Simulation summary

cubic diamond (carbon), B in an interstitial position (B_i), defects of charge -1 at 1 × 10²⁰ cm⁻³, no scattering by free electrons or holes by r2SCAN + T-matrix and Boltzmann transport (remark: this method missed its lab check on dopants that give free carriers) -> κph at T = 200 K 1730 W/m-K, κph at T = 400 K 601 W/m-K, κph at T = 600 K 467 W/m-K
wurtzite aluminum nitride [P63mc], Mg in an interstitial position (Mg_i), charge state +2, free-carrier scattering neglected, defect concentration 1 × 10²⁰ cm⁻³, directionally averaged by HSE06 (partly with r2SCAN force constants) + T-matrix and Boltzmann transport (remark: the same calculation in r2SCAN missed its lab check on dopants that give free carriers; the defect's scattering is probably a little low) -> κph at T = 200 K 304 W/m-K, κph at T = 400 K 135 W/m-K, κph at T = 600 K 91.0 W/m-K
3C-silicon carbide, Rh-on-C substitution (Rh_C), defects of charge +1 at 1 × 10²⁰ cm⁻³, no scattering by free electrons or holes by HSE06 (partly with r2SCAN force constants) + T-matrix and Boltzmann transport (remark: the same calculation in r2SCAN missed its lab check on dopants that give free carriers; the defect's scattering is probably a little low; may not be converged in the phonon mesh; from a small supercell, whose images affect the defect strongly) -> κph at T = 200 K 261 W/m-K, κph at T = 400 K 176 W/m-K, κph at T = 600 K 132 W/m-K
zinc-blende GeSi [F-43m], Zr on Si's site, ordered model, neutral, Zr relaxed off the site, 1e20 defects/cm³ by HSE06 (partly with r2SCAN force constants) + T-matrix and Boltzmann transport (remark: the same calculation in r2SCAN missed its lab check; from a small supercell, whose images affect the defect strongly; the real, disordered material conducts heat much less well) -> κph at T = 200 K 50.0 W/m-K, κph at T = 400 K 29.9 W/m-K, κph at T = 600 K 23.1 W/m-K